First-principles data

Task: estimate the B2GP-PLYP-D3(BJ)//ωB97X-D3(BJ) result for gaseous OsCl (name: osmium monochloride) (remark: not checked against measurements).
Answer: vertical photodetachment energy of the anion 2.34 eV

Q: What does ωB97M-V//ωB97X-D3(BJ) give for gaseous Ni(CO)3(CNMe) (name: tricarbonyl(methyl isocyanide)nickel) (remark: not checked against measurements; the double hybrid and the other functionals disagree; the ion is at best metastable)?
A: The vertical photodetachment energy of the anion is 0.88 eV.

Q: What does r²SCAN-D4//ωB97X-D3(BJ) give for gaseous W(OH)3 (name: trihydroxotungsten) (remark: not checked against measurements)?
A: The vertical photodetachment energy of the anion is 0.93 eV.

Task: estimate the ωB97M-V//ωB97X-D3(BJ) result for gaseous MoO2Br2 (name: dibromodioxomolybdenum) (remark: not checked against measurements; unsure, as CCSD(T) disagrees).
Answer: vertical photodetachment energy of the anion 3.35 eV

Task: estimate the ωB97M-V//ωB97X-D3(BJ) result for gaseous ZrO (name: zirconium monoxide) (remark: not checked against measurements; spin-contaminated).
Answer: vertical photodetachment energy of the anion 1.18 eV

Q: What does ωB97M-V//ωB97X-D3(BJ) give for gaseous Zr(NMe2) (name: (dimethylamido)zirconium) (remark: not checked against measurements; not a one-electron transition, so may not be a spectrum's first strong band)?
A: The vertical photodetachment energy of the anion is 0.49 eV.

Q: What does r²SCAN-D4//ωB97X-D3(BJ) give for gaseous OEt (name: ethoxyl radical) (remark: not checked against measurements)?
A: The vertical photodetachment energy of the anion is 1.65 eV.

Q: What does CCSD(T)//ωB97X-D3(BJ) give for gaseous ZrCl (name: zirconium monochloride) (remark: not checked against measurements)?
A: The vertical photodetachment energy of the anion is 1.34 eV.

Q: What does PBE0-D3(BJ)//ωB97X-D3(BJ) give for gaseous RhCp(SMe2) (name: (cyclopentadienyl)(dimethyl sulfide)rhodium) (remark: not checked against measurements; lacks the spin-orbit correction)?
A: The vertical photodetachment energy of the anion is 0.94 eV.

Task: estimate the ωB97M-V//ωB97X-D3(BJ) result for gaseous SH(OiPr) (name: hydrido(isopropoxo)sulfur) (remark: not checked against measurements; spin-contaminated).
Answer: vertical photodetachment energy of the anion 2.38 eV

Task: estimate the B2GP-PLYP-D3(BJ)//ωB97X-D3(BJ) result for gaseous CHF2CF2CHF2 (name: 1,1,2,2,3,3-hexafluoropropane) (remark: not checked against measurements; an electronic state is unsure; the ion is at best metastable).
Answer: anion vertical detachment energy (anion consists of loosely bound fragments) 5.36 eV

Task: estimate the PBE0-D3(BJ)//ωB97X-D3(BJ) result for gaseous HfF4(OMe2) (name: (dimethyl ether)tetrafluorohafnium) (remark: not checked against measurements; the ion is at best metastable).
Answer: vertical photodetachment energy of the anion 1.70 eV

Q: What does B2GP-PLYP-D3(BJ)//ωB97X-D3(BJ) give for gaseous NiCl (name: nickel monochloride) (remark: not checked against measurements; the double hybrid and the other functionals disagree; a ground state's spin is unsure; not a one-electron transition, so may not be a spectrum's first strong band)?
A: The vertical photodetachment energy of the anion is 0.90 eV.

Q: What does ωB97M-V//ωB97X-D3(BJ) give for gaseous Fe(CO)3(PH3) (name: tricarbonyl(phosphine)iron) (remark: not checked against measurements; the double hybrid and the other functionals disagree)?
A: The vertical photodetachment energy of the anion is 2.03 eV.

Q: What does B2GP-PLYP-D3(BJ)//ωB97X-D3(BJ) give for gaseous Mo(NtBu)2H (name: bis(tert-butylimido)hydridomolybdenum) (remark: not checked against measurements; a ground state's spin is unsure; spin-contaminated)?
A: The vertical photodetachment energy of the anion is 2.32 eV.

Task: estimate the CCSD(T)//ωB97X-D3(BJ) result for gaseous SnH3I (name: trihydridoiodotin) (remark: not checked against measurements; probably a little low, as the bonds to iodine come out too short).
Answer: vertical photodetachment energy of the anion 2.04 eV

Q: What does r²SCAN-D4//ωB97X-D3(BJ) give for gaseous RhS2 (name: rhodium disulfide) (remark: not checked against measurements; a ground state's spin is unsure; lacks the spin-orbit correction)?
A: The vertical photodetachment energy of the anion is 2.77 eV.

Task: estimate the r²SCAN-D4//ωB97X-D3(BJ) result for gaseous MoCp(OH)2 (name: (cyclopentadienyl)dihydroxomolybdenum) (remark: not checked against measurements).
Answer: vertical photodetachment energy of the anion 0.90 eV

Q: What does PBE0-D3(BJ)//ωB97X-D3(BJ) give for gaseous PMe2(NCO) (name: (isocyanato)dimethylphosphine) (remark: not checked against measurements; the ion is at best metastable)?
A: The anion vertical detachment energy (anion consists of loosely bound fragments) is 3.61 eV.

Q: What does ωB97M-V//ωB97X-D3(BJ) give for gaseous FeH(CO)2 (name: dicarbonylhydridoiron) (remark: not checked against measurements; spin-contaminated)?
A: The vertical photodetachment energy of the anion is 1.96 eV.

Q: What does r²SCAN-D4//ωB97X-D3(BJ) give for gaseous Mn(EtCp)2 (name: bis(ethylcyclopentadienyl)manganese) (remark: not checked against measurements)?
A: The vertical photodetachment energy of the anion is 0.83 eV.

Q: What does CCSD(T)//ωB97X-D3(BJ) give for gaseous IrMeF3 (name: trifluoro(methyl)iridium) (remark: not checked against measurements)?
A: The vertical photodetachment energy of the anion is 4.23 eV.

Task: estimate the PBE0-D3(BJ)//ωB97X-D3(BJ) result for gaseous FeF(CO)3 (name: tricarbonylfluoroiron) (remark: not checked against measurements).
Answer: vertical photodetachment energy of the anion 3.09 eV

Task: estimate the PBE0-D3(BJ)//ωB97X-D3(BJ) result for gaseous CuCp(NMe3) (name: (cyclopentadienyl)(trimethylamine)copper) (remark: not checked against measurements; the ion is at best metastable).
Answer: anion vertical detachment energy (anion consists of loosely bound fragments) 1.43 eV